Calculated properties

| Formula | Space group | System | Method | Enthalpy difference with respect to the B1 phase [meV per atom] |
|---|---|---|---|---|
| lithium fluoride | F-43m, #216 | external pressure of 6 GPa | LAK | 122.5 |